First-principles data

Task: estimate the HSE06 result for K2GeSe3 in C2/m.
Answer: calculated lowest direct bandgap 2.36 eV and calculated Eg (with SOC) 2.23 eV

Q: What does r²SCAN give for Sr3Ga2Al in P2_1/c, No. 14?
A: The mean Sr Bader volume is 23.5 Å³, the mean Ga Bader volume is 40.2 Å³ and the mean Al Bader volume is 31.1 Å³.